Computed values

Q: What does DFT-r2SCAN give for a neutral Ru vacancy defect (VRu) in Hf₂RuZn [P4/mmm, #123] (supercell of 32 atoms)?
A: The mean outward relaxation of the nearest neighbours around the defect is -0.059 Å and the maximum change in position of a host atom is 0.060 Å.

Task: estimate the DFT-r2SCAN result for a neutral Br vacancy defect (VBr) in Br₃CsIn [R3̄, #148] (supercell of 30 atoms).
Answer: mean outward relaxation of the nearest neighbours around the defect -0.263 Å and maximum change in position of a host atom 0.758 Å

Q: What does DFT-r2SCAN give for a neutral In vacancy defect (VIn) in InSe₃Y [R3̄, #148] (supercell of 30 atoms)?
A: The mean outward relaxation of the nearest neighbours around the defect is 0.034 Å and the maximum change in position of a host atom is 0.171 Å.

Q: What does DFT-r2SCAN give for neutral Sc on the Rh site (ScRh) (4-fold site) in B₂CuRh₅Sc₂ [P4/mbm, #127] (supercell of 40 atoms)?
A: The mean outward relaxation of the nearest neighbours around the defect is 0.123 Å and the maximum change in position of a host atom is 0.127 Å.

Task: estimate the DFT-HSE06 result for neutral Se on the S site (SeS) (site 1 of 3) in S₅SeZn₆ [C2, #5] (supercell of 36 atoms).
Answer: mean outward relaxation of the nearest neighbours around the defect 0.087 Å and maximum change in position of a host atom 0.088 Å

Task: estimate the DFT-r2SCAN result for a neutral Si vacancy defect (VSi) in Cu₂SiTe₄ [I4̄2m, #121] (supercell of 35 atoms).
Answer: mean outward relaxation of the nearest neighbours around the defect -0.542 Å and maximum change in position of a host atom 0.731 Å

Q: What does DFT-r2SCAN give for a neutral Sc vacancy (site 1 of 3) in Sc5AlN6 [Pmmm] (48-atom cell)?
A: The mean outward relaxation of the nearest neighbours around the defect is 0.128 Å and the maximum change in position of a host atom is 0.134 Å.

Task: estimate the DFT-r2SCAN result for a neutral P vacancy in BeSnPAs [Cc] (32-atom cell) (remark: doubtful: a label or description may not fit the structure that was computed).
Answer: mean outward relaxation of the nearest neighbours around the defect 0.475 Å

Q: What does DFT-r2SCAN give for a neutral Cd vacancy (site 6 of 6) in Cd3SSe2 [P3m1] (36-atom cell)?
A: The mean outward relaxation of the nearest neighbours around the defect is -0.211 Å and the maximum change in position of a host atom is 0.242 Å.

Q: What does DFT-r2SCAN give for a neutral Lu vacancy in Lu2TiO5 [C2/c] (32-atom cell)?
A: The mean outward relaxation of the nearest neighbours around the defect is 0.238 Å and the maximum change in position of a host atom is 0.751 Å.

Q: What does DFT-PBEsol give for a neutral S vacancy in GdSF [P4/nmm] (24-atom cell)?
A: The mean outward relaxation of the nearest neighbours around the defect is -0.026 Å and the maximum change in position of a host atom is 0.082 Å.

Task: estimate the DFT-r2SCAN result for neutral Rh on the vanadium site (Rh_V) (site 2 of 4) in RhV₁₅ [Pm3̄m, #221] (supercell of 32 atoms).
Answer: mean outward relaxation of the nearest neighbours around the defect 0.020 Å and maximum change in position of a host atom 0.020 Å

Q: What does DFT-r2SCAN give for a neutral Mg vacancy defect (VMg) (9-fold site) in BaGa₂Mg₅ [Immm, #71] (supercell of 32 atoms)?
A: The mean outward relaxation of the nearest neighbours around the defect is 0.000 Å and the maximum change in position of a host atom is 0.205 Å.

Q: What does DFT-r2SCAN give for a neutral Ag vacancy defect (VAg) (site 5 of 5) in Ag₁₂AlZn₃ [P4/mmm, #123] (supercell of 32 atoms)?
A: The mean outward relaxation of the nearest neighbours around the defect is -0.053 Å and the maximum change in position of a host atom is 0.160 Å.

Q: What does r²SCAN+rVV10 give for a neutral N-on-C antisite in MnC2N2S2 [P-1] (28-atom cell)?
A: The mean outward relaxation of the nearest neighbours around the defect is 0.151 Å and the maximum change in position of a host atom is 0.516 Å.

Task: estimate the DFT-PBEsol result for a neutral Ga vacancy in Ca2LaGa6 [P-31m] (54-atom cell).
Answer: mean outward relaxation of the nearest neighbours around the defect -0.089 Å and maximum change in position of a host atom 0.096 Å